{"formula": "TaN(100) (cubic, clean, distorted)", "case": "surface Ta atom (bonded to 5 N, and to N of the adsorbate; level with the adsorbate-free surface's top heavy atom) beside adsorbed atomic N, 0.65 nm⁻² coverage", "xc": "PBEsol ΔSCF on r2SCAN+rVV10 geometries", "remark": "its lab check passed, but had no case like this; the thin slab distorts; the surface is metastable, as it has a lower form; the slab is probably too thin, so it may be 0.4 eV off; its calibration, in a metal, may not carry over; a bond of the surface opens", "Ta 4f7/2 BE (vs. E_F, one-point calibration to experiment) [eV]": 22.82}
{"formula": "clean m-ZrO2(-111)", "case": "Ta atom (in C12H29N3Ta; bonded to 3 N, and to O of the surface) of reacted Ta(NtBu)(NEt2)3 (split into C12H29N3Ta (on O and Zr) and C4H10N (on Zr)), 0.56 nm⁻² coverage", "xc": "HSE06 ΔSCF on r2SCAN+rVV10 geometries", "remark": "its lab check passed, but had no case like this; its calibration, in a metal, may not carry over; other products may be lower; less sure for a transition metal in a compound", "Ta 4f7/2 BE (vs. E_vac of the adsorbate-free surface, one-point calibration to experiment) [eV]": 29.95}
{"formula": "pristine Ta(110)", "case": "surface Ta atom (bonded to 2 H and 10 Ta, and to C and Si of the adsorbate; 0.2 Å above the adsorbate-free surface's top heavy atom) beside the adsorbed product of the step SiHMe3 → SiMe3* + H*, 0.81 nm⁻² coverage", "xc": "RPBE ΔSCF on r2SCAN+rVV10 geometries", "remark": "its lab check passed, but had no case like this; the product may have lower forms", "Ta 4f7/2 BE (vs. E_F, one-point calibration to experiment) [eV]": 22.25, "Ta 4f7/2 CLS relative to the substrate component [eV]": 0.68}
{"formula": "bare TiN(100)", "case": "Ta atom (bonded to 5 F, and to N of the surface) of intact adsorbed TaF5, coverage 0.86 per nm²", "xc": "PBEsol ΔSCF on r2SCAN+rVV10 geometries", "remark": "its lab check passed, but had no case like this; its calibration, in a metal, may not carry over; less sure for a transition metal in a compound", "Ta 4f7/2 BE (vs. E_F, one-point calibration to experiment) [eV]": 25.37}
{"formula": "low-cristobalite SiO2 (101) facet terminated by single silanols at 4.9/nm²", "case": "Ta atom (bonded to 5 I, and to O of the surface) of intact adsorbed TaI5, 0.61 nm⁻² coverage", "xc": "HSE06 ΔSCF on r2SCAN+rVV10 geometries", "remark": "its lab check passed, but had no case like this; its calibration, in a metal, may not carry over; less sure for a transition metal in a compound", "Ta 4f7/2 BE (vs. E_vac of the adsorbate-free surface, one-point calibration to experiment) [eV]": 32.04}